{"formula": "ordered MgAl2.5In0.5", "sg": "C222", "xc": "PET-OMat-S (machine-learned potential)", "remark": "doubtful", "energy of mixing from MgIn3 and MgAl3 in the I4/mmm structure [meV/atom]": 39.53}